Calculated properties

Task: estimate the PET-OMat-S (machine-learned potential) result for Sc<sub>6</sub>Bi<sub>2</sub>SbTe<sub>3</sub> [C2/m] (remark: without LO-TO splitting).
Answer: highest optical phonon frequency at Γ 201 cm^-1

Q: What does HSE06 give for Pt<sub>7</sub>Ni<sub>5</sub> [Pmm2]?
A: The net magnetization is 0.6 μB per atom.

Task: estimate the mBJ result for Rb<sub>2</sub>LaInO<sub>4</sub> [P2/m] (fixed Rb<sub>2</sub>LaYO<sub>4</sub> cell).
Answer: theoretical lowest direct band-gap energy E<sub>dir</sub> 3.907 eV

Task: estimate the r²SCAN result for La<sub>2</sub>Ni<sub>2</sub>SnSiAs<sub>2</sub> [P4mm] (-1% (001) biaxial strain).
Answer: perpendicular strain ε<sub>⊥</sub> along the (001) normal 0.848 %

Task: estimate the PBEsol result for LaAu2Cd2 [I4/mmm].
Answer: ΔH<sub>f</sub> -0.5 eV per atom

Q: What does PBEsol give for BaSr<sub>2</sub>Ti<sub>3</sub>O<sub>9</sub> [P4/mmm] (+1% (100) biaxial strain)?
A: The softest optical mode frequency at q = 0 (negative if unstable) is -171.8 cm^-1, the average high-frequency dielectric constant is 6.535 and the n<sub>avg</sub> (long-wavelength limit, mean over directions) is 2.556.

Q: What does PBEsol give for KSeO<sub>4</sub> [P-1] (uniaxial [100] strain of +2.25%, laterally clamped)?
A: The elastic strain energy is 0.222 meV/atom and the uniaxial stress (tension positive) is 0.535 GPa.

When Kr (solid, Fm-3m) is measured, the band gap is 11.61 eV.
Q: What does HISS give for Kr [Fm-3m]?
A: The theoretical lowest direct band-gap energy E<sub>dir</sub> is 9.284 eV and the median optical transition energy is 14.84 eV.

Q: What does PBEsol give for Sr<sub>2</sub>WTiO<sub>6</sub> [C2/m] (-1.6% [100] uniaxial strain)?
A: The density of states within about 0.2 eV of the Fermi energy is 0.274 states/eV per atom, the elastic strain energy is 2.317 meV/atom and the uniaxial stress (tension positive) is -3.840 GPa.

Q: What does MGGAC give for C<sub>10</sub>H<sub>12</sub>As<sub>2</sub>O<sub>4</sub> [P-1]?
A: The m<sub>e</sub>* is 1.65 m_0.

Task: estimate the MACE-MPA-0 (machine-learned potential) result for ZrWGe [I4/mmm].
Answer: ΔH<sub>f</sub> -0.5 eV per atom

Q: What does optB88-vdW give for NaCu<sub>2</sub>LaP<sub>2</sub> [P-3m1]?
A: The theoretical bandgap energy is 0.0 eV.

Q: What does r²SCAN give for Sc3TiSn2N2 [P3m1] (+1.6% biaxial strain in the (0001) plane)?
A: The density of states within about 0.2 eV of the Fermi energy is 0.409 states/eV per atom, the elastic strain energy is 7.231 meV/atom and the avg. in-plane stress (+ = tension) is 4.263 GPa.

Q: What does r²SCAN give for BaCa<sub>2</sub>ZnSnSiO<sub>8</sub> [P3]?
A: The ΔH<sub>f</sub> is -2.6 eV per atom.

Task: estimate the MS2 result for VMoP2 [P-6m2] (remark: doubtful: it includes the strain energy of another functional's geometry).
Answer: energy per atom referenced to the P63/mmc atomic arrangement 34.27 meV/atom

Task: estimate the EAM (force field) result for Al<sub>3</sub>Cu<sub>4</sub> [I4/mmm] (-0.5% [001] uniaxial strain).
Answer: cell volume per atom 14 Å3/atom